First-principles data

compound, space group, theory, first-step weight loss due to O2 release [%]
Ba7SrCo4Sb4O24, Amm2, r²SCAN+U, 0.2
CaCu3Pt4O12, Im-3, r²SCAN, 1.3
Lu2Co(SeO4)2(TeO3)2, P-1, r²SCAN+U, 0.5
Ti22Ta2O49, Pm, r²SCAN+U, 0.7
Sr6MgFe2WO14, C2, r²SCAN+U, 1.5
Pd3Ti2Ta2O12, C2/m, r²SCAN+U, 5.0
BaSr3Fe2Ti2O12, P4/mmm, r²SCAN+U, 0.7
YBi11W4Te4O42, P1, r²SCAN+U, 0.7